Computed values

r2SCAN+rVV10 predicts that C10H10Br2Cl4CoN2 (P-1) has a hole effective mass along the a axis of 28 m_e. DFT (r2SCAN) predicts that the lithium calcium neptunium oxide Li2Ca3NpO6 (C2/m) has a Np-projected spin moment magnitude from a calculation with spin-orbit coupling of 2.45 Bohr magnetons. r2SCAN+rVV10 predicts that Ba8PtO2 (C2/m) has a ρλ along the worst axis of 87.8 ×10⁻¹⁶ Ω m² and a degree of transport spin polarisation of -27 %. DFT (r2SCAN) predicts that Ta2CrFe3 (R-3m) has a Cr-projected spin moment magnitude from a calculation with spin-orbit coupling of 0.51 Bohr magnetons and a Fe-projected spin moment magnitude from a calculation with spin-orbit coupling of 2.29 Bohr magnetons. DFT (r2SCAN) predicts that the niobium vanadium antimonide NbV5Sb2 (P-4m2) has an ε_2^inter(0.5 eV) of 82, an ε_2^inter(0.75 eV) of 51, an ε_2^inter(1 eV) of 40, an ε_2^inter(1.25 eV) of 46, an ε_2^inter(1.5 eV) of 38 and an ε_2^inter(2 eV) of 31. DFT (r2SCAN) predicts that the tantalum niobium oxide Ta2NbO6 (P42/mnm) has an energy above the convex hull of 67 meV atom⁻¹, an E_coh per atom of 7.21 eV/atom, a ρ of 8.58 g/cm3 and an energy of formation including the spin-orbit interaction of -2.830 eV/atom. DFT (r2SCAN) predicts that the Sr-Mg-Cu-Zn compound Sr2MgCuZn2 (Ibam) has an ε_2^inter(0.5 eV) of 67, an ε_2^inter(0.75 eV) of 40, an ε_2^inter(1 eV) of 33, an ε_2^inter(1.25 eV) of 26, an ε_2^inter(1.5 eV) of 21 and an ε_2^inter(2 eV) of 14. hybrid DFT (HSE06) gives Ho2CuB8O16 (Pbam) (remark: 4f moments left out) a maximum magnitude of the atomic-sphere moment μ(Cu) of 0.78 Bohr magnetons. DFT (r2SCAN) predicts that the Au-Zn-Bi compound Au2Zn2Bi (I4/mmm) has a magnitude of the Bi quadrupole coupling constant of 46.5 MHz and a highest-frequency Bi NQR line of 7.75 MHz. DFT (r2SCAN) gives LuNaAs2O7 (C2) an electron DOS mass m_de of 0.48 m_e, a N_C (300 K) of 8.3e+18 cm^-3, a ΔE to next CB of 2.56 eV, a hole mass of 5.5 m_e, an effective hole mass for density of states calculations of 7.2 m_e and a N_v at room temperature of 4.8e+20 cm^-3. DFT (r2SCAN) predicts that TiTa4W (C2/m) has a plasma energy ħω_p of 5.22 eV, an RMS Fermi velocity of 4.00 ×10⁵ m/s, a ρ_0 × λ of 7.82 ×10⁻¹⁶ Ω m², a lowest plasma frequency ω_p of 4.96 eV, a plasma frequency along the direction where it is highest of 5.60 eV and a resistivity–mean free path product along the best axis of 7.03 ×10⁻¹⁶ Ω m². r2SCAN+rVV10 predicts that C9H12N4O3 (P-1) has a shortest H–O distance of 0.99 angstrom, a shortest H–N distance of 1.04 angstrom, a shortest C–H distance of 1.07 angstrom, a shortest C–O distance of 1.25 angstrom and a shortest C–N distance of 1.33 angstrom. DFT (r2SCAN) predicts that the strontium calcium aluminum germanide Sr2CaAl2Ge2 (Immm) has a first-neighbor distance r(Al–Al) of 2.50 angstrom, a shortest Al–Ge distance of 2.53 angstrom, a shortest Sr–Ge distance of 3.28 angstrom and a shortest Ca–Al distance of 3.41 angstrom. r2SCAN+rVV10 gives C4H12F3FeN2O4S (P-1) an electron DOS mass m_de of 13 m_e, a N_C (300 K) of 1.2e+21 cm^-3, an energy separation to the next conduction band of the same spin of 0.27 eV, an E_CBM(opposite spin) − E_CBM of 0.11 eV, an effective hole mass for density of states calculations of 14 m_e and a N_v at room temperature of 1.3e+21 cm^-3. DFT (r2SCAN) gives the Ta-Fe-Pt compound TaFePt2 (P4/mmm) a reflectivity at 450 nm of 55 %, a reflectivity at 550 nm of 57 %, a reflectivity at 633 nm of 58 % and a reflectivity at 650 nm of 59 %. r2SCAN+U gives the strontium vanadium fluoride Sr2VF7 (P21/c) an electron DOS mass m_de of 11 m_e, a N_C (300 K) of 8.8e+20 cm^-3, an energy separation to the next conduction band of the same spin of 0.00 eV, an E_CBM(opposite spin) − E_CBM of 1.20 eV, an effective hole mass for density of states calculations of 15 m_e and a N_v at room temperature of 1.5e+21 cm^-3.